First-principles data

Task: estimate the r2SCAN ΔSCF on r2SCAN+rVV10 geometries result for a C atom (bonded to 3 H and C) of intact adsorbed RuCpEt(CO)2 on pristine TiN (100) facet (at a coverage of 0.86/nm²) (remark: not checked against measurements; the hole is probably overscreened in this small cell).
Answer: core-level C 1s binding-energy shift (relative to C bonded to 3 H and C in gaseous RuCpEt(CO)2, after adding the adsorbate-free surface's work function) -1.87 eV and final-state (screening) part of the C 1s shift (relative to C bonded to 3 H and C in gaseous RuCpEt(CO)2, after adding the adsorbate-free surface's work function) -1.62 eV

Q: What does HSE06 ΔSCF on r2SCAN+rVV10 geometries give for a C atom (bonded to O and Co; one of 2 alike) of intact adsorbed CoCp(CO)2 on clean Ge(100)-p(2×2) surface with asymmetric dimers (at a coverage of 0.78/nm²) (remark: not checked against measurements; less sure, as electrons probably drifted into a level that the hole pulls down)?
A: The core-level C 1s binding-energy shift (relative to C bonded to O and Co in gaseous CoCp(CO)2) is -0.30 eV.

Task: estimate the HSE06 ΔSCF on r2SCAN+rVV10 geometries result for a C atom (in C5H8O2; bonded to H and 2 C) of reacted acetylacetone (enol) (turned into C6H11O2 (with CH3 from the slab, on Si)) on TMS-silylated amorphous SiO₂ with 2.1 O-SiMe3 and 2.1 OH per nm² (at a coverage of 0.69/nm²) (remark: not checked against measurements; one small patch, and a learned potential made the glass; the surface is metastable, as it has a lower form; other products may be lower).
Answer: BE(C 1s) − BE(C 1s of C bonded to H and 2 C in Hacac gas) -1.37 eV

Task: estimate the r2SCAN ΔSCF on r2SCAN+rVV10 geometries result for a C atom (bonded to 3 H and N; one of 2 alike) of intact adsorbed AlH3(NEtMe2) on α-Al₂O₃ (0001) (hydroxylated, bridging OH: 15.3 nm⁻²) (at a coverage of 0.73/nm²) (remark: not checked against measurements).
Answer: core-level C 1s binding-energy shift (relative to C bonded to 3 H and N in gaseous AlH3(NEtMe2)) -1.24 eV, initial-state part of the C 1s shift (relative to C bonded to 3 H and N in gaseous AlH3(NEtMe2)) -0.58 eV and final-state (screening) part of the C 1s shift (relative to C bonded to 3 H and N in gaseous AlH3(NEtMe2)) -0.66 eV

Task: estimate the r2SCAN ΔSCF on r2SCAN+rVV10 geometries result for a C atom (bonded to 3 H and N; C-N 1.47 Å; one of 3 alike) of intact adsorbed W(NtBu)2(NMe2)2 on bare C54-TiSi2(001) (coverage 0.64 per nm²) (remark: not checked against measurements; the thin slab distorts; the surface is metastable, as it has a lower form; partly dissociated, with a bond stretched by over 18%; a bond of the surface opens).
Answer: core-level C 1s binding-energy shift (relative to C bonded to 3 H and N in gaseous W(NtBu)2(NMe2)2, after adding the adsorbate-free surface's work function) -1.93 eV, initial-state part of the C 1s shift (relative to C bonded to 3 H and N in gaseous W(NtBu)2(NMe2)2, after adding the adsorbate-free surface's work function) 0.18 eV and final-state (screening) part of the C 1s shift (relative to C bonded to 3 H and N in gaseous W(NtBu)2(NMe2)2, after adding the adsorbate-free surface's work function) -2.11 eV

Task: estimate the HSE06 ΔSCF on r2SCAN+rVV10 geometries result for a C atom (in C4H12NSi; bonded to 3 H and N; 2.5 Å above the adsorbate-free surface's top heavy atom) of reacted SiMe2(NMe2)2 (split into C4H12NSi (on Ga and O) and C2H6N (on Ga)) on adsorbate-free β-Ga₂O₃(010) (at a coverage of 0.73/nm²) (remark: not checked against measurements; the surface is metastable, as it has a lower form; other products may be lower).
Answer: C 1s binding energy shift relative to C bonded to 3 H and one N in gas-phase SiMe2(NMe2)2 1.08 eV

Task: estimate the PBEsol ΔSCF on r2SCAN+rVV10 geometries result for a C atom (in C5H9N2, which has no bond to the surface; bonded to 3 H and N; one of 2 alike) of reacted 1,3-dimethylimidazol-2-ylidene (turned into C5H9N2 (with H from the slab, with no bond to the surface)) on surface-hydroxylated anatase TiO₂(001) (4.7 OH_t/nm²) (at a coverage of 0.78/nm²) (remark: not checked against measurements; the real surface's full reconstruction is left out; other products may be lower).
Answer: core-level C 1s binding-energy shift (relative to C bonded to 3 H and N in gaseous IMe) 0.62 eV

Task: estimate the HSE06 ΔSCF on r2SCAN+rVV10 geometries result for a C atom (bonded to 3 H and C; one of 2 alike) of intact adsorbed acetylacetone (enol) on HfO₂(001) (monoclinic, fluorinated, bridging F: 7.6 nm⁻²) (at a coverage of 0.95/nm²) (remark: not checked against measurements; one of several forms of this termination; the surface is metastable, as it has a lower form).
Answer: C 1s BE shift relative to the free Hacac molecule (C bonded to 3 H and C), 2-atom average 0.17 eV

Q: What does r2SCAN ΔSCF on r2SCAN+rVV10 geometries give for a C atom (bonded to 3 H and C; one of 2 alike) of intact adsorbed acetylacetone (enol) on 4H-SiC slab with a bare (112̄0) face (at a coverage of 0.93/nm²) (remark: not checked against measurements; at best metastable, as a reacted form is lower)?
A: The C 1s BE shift relative to the free Hacac molecule (C bonded to 3 H and C), 2-atom average is -1.54 eV, the initial-state part of the C 1s shift (relative to C bonded to 3 H and C in gaseous Hacac, a mean over 2 such atoms) is 0.09 eV and the final-state (screening) part of the C 1s shift (relative to C bonded to 3 H and C in gaseous Hacac, a mean over 2 such atoms) is -1.63 eV.

Task: estimate the RPBE ΔSCF on r2SCAN+rVV10 geometries result for a C atom (bonded to 3 H and C; one of 2 alike) of intact adsorbed iPrOH on distorted cubic TaN(100) without adsorbates (at a coverage of 0.65/nm²) (remark: not checked against measurements; the thin slab distorts; the surface is metastable, as it has a lower form; the slab is probably too thin, so it may be 0.4 eV off; the hole is probably overscreened in this small cell).
Answer: core-level C 1s binding-energy shift (relative to C bonded to 3 H and C in gaseous iPrOH, a mean over 2 such atoms, after adding the adsorbate-free surface's work function) -1.20 eV

Q: What does PBEsol ΔSCF on r2SCAN+rVV10 geometries give for a C atom (in C9H17HfN2; bonded to H, 2 C and Hf; one of 5 alike) of reacted HfCp(NMe2)3 (split into C9H17HfN2 (on Ge) and C2H6N (on Si)) on clean, dimerized Si₀.₅Ge₀.₅(100) with p(2x2) dimer buckling (at a coverage of 0.82/nm²) (remark: not checked against measurements; one random arrangement of the alloy; other products may be lower)?
A: The C 1s CLS (zero at C attached to H, 2 C and Hf in gas-phase Hf(C5H5)(NMe2)3) is -0.21 eV.

Q: What does r2SCAN ΔSCF on r2SCAN+rVV10 geometries give for a C atom (bonded to H, O and C, and to 2 W of the surface) of intact adsorbed benzaldehyde on pristine tungsten (110) substrate (at a coverage of 0.88/nm²) (remark: not checked against measurements)?
A: The core-level C 1s binding-energy shift (relative to C bonded to H, O and C in gaseous benzaldehyde, after adding the adsorbate-free surface's work function) is -2.28 eV, the initial-state part of the C 1s shift (relative to C bonded to H, O and C in gaseous benzaldehyde, after adding the adsorbate-free surface's work function) is 1.11 eV and the final-state (screening) part of the C 1s shift (relative to C bonded to H, O and C in gaseous benzaldehyde, after adding the adsorbate-free surface's work function) is -3.39 eV.

Q: What does r2SCAN ΔSCF on r2SCAN+rVV10 geometries give for a C atom (bonded to H and 2 C, and to 3 Mo of the surface; one of 2 alike) of intact adsorbed Mo(C6H6)2 on pristine molybdenum (110) substrate (at a coverage of 0.89/nm²) (remark: not checked against measurements; partly dissociated, with a bond stretched by over 18%)?
A: The core-level C 1s binding-energy shift (relative to C bonded to H, 2 C and Mo in gaseous Mo(C6H6)2, after adding the adsorbate-free surface's work function) is -0.88 eV, the initial-state part of the C 1s shift (relative to C bonded to H, 2 C and Mo in gaseous Mo(C6H6)2, after adding the adsorbate-free surface's work function) is 1.60 eV and the final-state (screening) part of the C 1s shift (relative to C bonded to H, 2 C and Mo in gaseous Mo(C6H6)2, after adding the adsorbate-free surface's work function) is -2.48 eV.

Task: estimate the RPBE ΔSCF on r2SCAN+rVV10 geometries result for a C atom (bonded to 3 H and O; one of 3 alike) of intact adsorbed SiMe(OMe)3 on bare Cu(111) (coverage 1.14 per nm²) (remark: not checked against measurements).
Answer: core-level C 1s binding-energy shift (relative to C bonded to 3 H and O in gaseous SiMe(OMe)3, after adding the adsorbate-free surface's work function) -0.84 eV

Task: estimate the HSE06 ΔSCF result for a C atom (bonded to 1 C at 1.57 Å and 3 Si at 1.93 to 1.95 Å; 1.7 Å from the defect's centre; 3.9 Å into the 4H-SiC from the interface) at a Si vacancy (charge +1; spin moment 1 μB; 5.3 Å into the 4H-SiC from the interface) in a stack of SiO₂ layer on the 4H-SiC(112̄0) surface (remark: atoms' shifts narrowly missed their lab check; one small model of the interface; the mean of any spin-split line; atoms move off their sites).
Answer: C 1s core-level shift relative to the same atom in the defect-free structure 1.07 eV

Q: What does r2SCAN ΔSCF on r2SCAN+rVV10 geometries give for a C atom (bonded to 3 C and Ru; one of 2 alike) of intact adsorbed Ru(EtCp)2 on hydroxylated monoclinic ZrO₂(1̄11) surface (4.5 bridging OH/nm²) (at a coverage of 0.75/nm²) (remark: not checked against measurements)?
A: The core-level C 1s binding-energy shift (relative to C bonded to 3 C and Ru in gaseous Ru(EtCp)2) is -0.38 eV, the initial-state part of the C 1s shift (relative to C bonded to 3 C and Ru in gaseous Ru(EtCp)2) is 0.44 eV and the final-state (screening) part of the C 1s shift (relative to C bonded to 3 C and Ru in gaseous Ru(EtCp)2) is -0.82 eV.

Task: estimate the r2SCAN ΔSCF on r2SCAN+rVV10 geometries result for a C atom (in C4H10AlO; bonded to H, O and 2 C) of the adsorbed product of the step O-H* + AlMe2(OiPr) → O-AlMe(OiPr)* + CH4 on hydroxylated hexagonal La2O3(0001), with 10.0 OH per nm² (coverage 0.83 per nm²) (remark: not checked against measurements; one of several forms of this termination; the surface is metastable, as it has a lower form; the product may have lower forms; a little less sure, as it converged slowly).
Answer: C 1s CLS (zero at C attached to H, O and 2 C in gas-phase Me2AlOiPr) -1.53 eV and C 1s CLS, final-state (screening) term, relative to C bonded to H, O and 2 C in gaseous AlMe2(OiPr) -1.02 eV

Q: What does HSE06 ΔSCF on r2SCAN+rVV10 geometries give for a C atom (bonded to 3 H and C; one of 4 alike) of intact adsorbed Si(OEt)4 on pristine MgO (100) facet (at a coverage of 0.71/nm²) (remark: not checked against measurements)?
A: The C 1s binding energy shift vs. C bonded to 3 H and C in gas-phase TEOS is -0.78 eV.

Task: estimate the PBEsol ΔSCF on r2SCAN+rVV10 geometries result for a C atom (in C2F3O2; bonded to 3 F and C) of the adsorbed product of the step OH* + CF3COOH → O2CCF3* + H2O on hydroxylated cubic bixbyite In₂O₃(111) (3.4 bridging OH/nm²) (at a coverage of 0.56/nm²) (remark: not checked against measurements; the product may have lower forms).
Answer: ΔEB(C 1s) relative to C coordinated by 3 F and one C in CF₃COOH gas -2.22 eV

Q: What does PBEsol ΔSCF on r2SCAN+rVV10 geometries give for a C atom (bonded to H and 2 C; one of 4 alike) of intact adsorbed HfCp(NMe2)3 on adsorbate-free (111) surface of CoSi₂ with Si/Co/Si as its top three atomic layers (at a coverage of 0.91/nm²) (remark: not checked against measurements; partly dissociated, with a bond stretched by over 18%; the hole is probably overscreened in this small cell; a charge-transfer final state, so the main line may lie higher)?
A: The core-level C 1s binding-energy shift (relative to C bonded to H, 2 C and Hf in gaseous HfCp(NMe2)3, after adding the adsorbate-free surface's work function) is -0.69 eV.

Task: estimate the CCSD(T) with a fixed core hole on r2SCAN+rVV10 geometries result for a C atom (bonded to 3 H and Si; one of 3 alike) of gaseous hydroxytrimethylsilane (SiMe3(OH)) (gas phase, single molecule).
Answer: XPS chemical shift of C 1s vs. C bonded to 4 H in CH₄(g) -0.96 eV

Q: What does r2SCAN ΔSCF give for a substitutional S impurity adjacent to a substitutional Be impurity in diamond (carbon) (charge 0, atom: C with 3 C at 1.51 to 1.52 Å and 1 Be at 1.61 Å, 1.6 Å from the defect) (remark: such values missed their lab check; one k-point can split like atoms by about 0.3 eV)?
A: The C 1s core-electron binding energy shift (ΔCEBE) relative to the pristine lattice is -2.24 eV, the C 1s BE shift due to initial-state effects, relative to the perfect lattice is -2.21 eV and the screening contribution to the C 1s binding-energy shift with respect to the pristine crystal is -0.03 eV.

Q: What does RPBE ΔSCF on r2SCAN+rVV10 geometries give for a C atom (in CH3; bonded to 3 H, and to Al of the surface) of the adsorbed product of the step Pt(MeCp)Me3 → Pt(MeCp)Me2* + Me* on pristine aluminum (111) substrate (at a coverage of 0.91/nm²) (remark: not checked against measurements; the product may have lower forms)?
A: The core-level C 1s binding-energy shift (relative to C bonded to 3 H and C in gaseous Pt(MeCp)Me3, after adding the adsorbate-free surface's work function) is -3.63 eV.

Task: estimate the RPBE ΔSCF on r2SCAN+rVV10 geometries result for a C atom (bonded to 3 H and C; one of 6 alike) of intact adsorbed W(NtBu)2(NMe2)2 on pristine iridium (111) substrate (at a coverage of 0.63/nm²) (remark: not checked against measurements; a charge-transfer final state, so the main line may lie higher).
Answer: core-level C 1s binding-energy shift (relative to C bonded to 3 H and C in gaseous W(NtBu)2(NMe2)2, after adding the adsorbate-free surface's work function) 0.45 eV